Compound & Space group & Method & Result \\
\hline
francium lead fluoride (Fr₂PbF₄) & I4/mmm & r2SCAN & field gradient Vzz (Fr) -10.7 ×10²¹ V/m²; field gradient's asymmetry (Fr) 0.00; field gradient Vzz (Pb) -5.54 ×10²¹ V/m²; field gradient's asymmetry (Pb) 0.00 \\
TmFeO3 & P63cm & r2SCAN+U & field gradient Vzz (Fe) -10.7 ×10²¹ V/m²; field gradient's asymmetry (Fe) 0.19 \\